Task: estimate the r2SCAN result for the (112) face of Pd5SbAs in #123 (top layer 2 Pd, then PdSbAs).
Answer: Pd surface-atom displacement along the outward normal, referenced to the slab center -0.14 Å

Task: estimate the r²SCAN+rVV10 with HSE06 band edges result for substitutional magnesium on the gallium site (MgGa) in Ga4Sb3As in #215 (in the growth that favours it most).
Answer: defect formation energy ΔHD,q (q = 0, EF = EV) 0.88 eV and defect formation energy ΔHD,q (q = -1, EF = EV) 0.90 eV